Simulation summary

| Formula | Symmetry | Functional | Mean separation ⟨d⟩ between potassium and its 4 closest neighbors [angstrom] |
|---|---|---|---|
| KNaTiO3 | C2/c | PBEsol | 2.831 |
| CsKAg2O2 | Immm | PBEsol | 2.821 |